DFT results

Compound & Symmetry & System & observed & Functional & Remark & Result \\
\hline
tetragonal Sr2CaRuO6 & I4/m & -1.6% biaxial strain parallel to (001) & - & HSE06 & - & magnetic moment per atom 0.20 μB per atom \\
In3Ga5Se5S3 & P3m1 & +1.5% biaxial strain in the (0001) plane, other dimensions held & - & rev-vdW-DF2 & - & electron effective mass 0.10 m₀ \\
Ba2SnTiO6 & Fm-3m & - & - & WC & - & volume per atom 13.5 Å³ per atom \\
Ga4NP2Sb & P3m1 & - & - & HSE06 & doubtful: it includes the strain energy of another functional's geometry & E_f -0.14 eV atom⁻¹ \\
hexagonal LaFe2Ga & P6_3/mmc & NM calculation & - & r2SCAN & - & density of states within about 0.4 eV of the Fermi energy 1.208 states/eV per atom; energy difference E − E(FM start) 508.6 meV per Fe atom \\
rhombohedral ZnIn4P4Se & R3m & - & - & HSE06 & - & a-axis lattice constant 4.153 angstrom; lattice parameter c 50.72 angstrom; ρ 4.783 g/cm³; mean nearest-neighbour (NN) spacing 2.500 angstrom; shortest bond length from Zn to its first coordination sphere 2.335 angstrom; distance from zinc to the furthest atom in its first coordination sphere 2.553 angstrom \\
orthorhombic Ce2N2Cl5 & Cmmm & - & - & r2SCAN & - & E_f -1.15 eV atom⁻¹ \\
monoclinic C4O2Se4 & P2_1/c & (010) plane strained biaxially by +1.5%, remaining dimensions unchanged & - & PBEsol+D3(BJ) & - & hole effective mass (harmonic mean over directions) 4.629 m₀ \\
trigonal GeSb4Se7 & P-3m1 & +1.5% strain applied along the [1-100] axis & - & r2SCAN+rVV10 & - & a-axis lattice constant 4.061 angstrom; lattice parameter c 22.40 angstrom; ρ 5.828 g/cm³; mean nearest-neighbour (NN) spacing 2.813 angstrom; shortest bond length from Se to its first coordination sphere 2.787 angstrom; distance from selenium to the furthest atom in its first coordination sphere 3.003 angstrom \\
B-Ta2O5 & - & +0.75% strain applied along the [100] axis & unstrained Ta2O5 (phase not stated): band gap 4.2 eV (300 K) & GW (G0W0@r2SCAN) & - & calculated energy gap 4.63 eV \\
MgBeZn4S6 & Cm & +1% uniaxial strain along [100] & - & evGW0@r2SCAN & - & calculated Eg^dir 4.405 eV \\
rhombohedral BN & - & at 4.5 GPa & - & r2SCAN+rVV10 & - & electron effective mass 0.45 m₀ \\
monoclinic Rb2K2AuBr2Cl & P2/m & +2.4% biaxial strain parallel to (001) & - & PBEsol & - & calculated energy gap 3.26 eV \\
tetragonal RhPd & I4_1/amd & uniaxial [001] strain of +3%, laterally clamped & - & PBEsol+DMFT & - & maximum dynamically screened moment of a d shell in the paramagnetic state 0.285 μB; largest instantaneous d-shell moment m_inst 1.323 μB; quasiparticle mass enhancement 1.317 \\
hexagonal KSnAs & P6_3mc & - & - & WC & - & electron effective mass 0.10 m₀ \\
tetragonal GeZrO3 & P4mm & - & - & LAK & - & volume per atom 14.6 Å³ per atom \\
tetragonal Ni8Al & I4/mmm & - & - & PBEsol & - & magnetic moment per atom 0.32 μB per atom \\
rhombohedral In3GaBAs5 & R3m & - & - & PET-OMat-S (machine-learned potential) & - & volume per atom 25.3 Å³ per atom \\
PtAgF4 & C2/m & - & - & PBEsol & doubtful & density of states within about 0.2 eV of the Fermi energy 0.819 states/eV per atom \\
tetragonal Nb2VPt & P4_2/mmc & moments aligned ferromagnetically & - & r2SCAN & - & density of states within about 0.4 eV of the Fermi energy 0.895 states/eV per atom; near-EF spin polarization 12.99 %; maximum atom-resolved spin moment 0.818 μB \\
cubic Cr6WSi & Pm-3 & - & - & HSEsol & - & calculated energy gap 0.00 eV \\
LiAgHgSiS4 & Pc & - & - & SevenNet-l3i5 (machine-learned potential) & - & E_f -0.60 eV atom⁻¹ \\
trigonal ordered Sr0.25Ca0.75Ag & P3m1 & - & - & r2SCAN+rVV10 & - & E_f -0.13 eV atom⁻¹ \\
tetragonal Yb4Bi2O & I4/mmm & - & - & vdW-DF2 & - & polycrystalline transverse sound velocity 1.794 km/s; Debye characteristic temperature from elastic data 195.8 K \\